Calculated properties

* Mg3La2Pd2 [C2/m], (100)-oriented surface, 9.6 Å film: r2SCAN+SOC DOS within ~0.2 eV of E_F 0.683 states/eV per atom
* CoPt2 [I4/mmm], (100)-oriented surface, 4.0 Å film: HISS DOS within ~0.2 eV of E_F 0.229 states/eV per atom, spin polarisation in the vicinity of the Fermi level -2.40 %, maximum local spin moment 2.505 μ_B
* YPd2Au8 [C2/m], (100) surface, 21.6 Å film: MGGAC DOS within ~0.2 eV of E_F 0.364 states/eV per atom
* LaCuZnGa2 [I-4m2], (100)-oriented surface, 6.4 Å film: r²SCAN (remark: doubtful) DOS within ~0.2 eV of E_F 0.617 states/eV per atom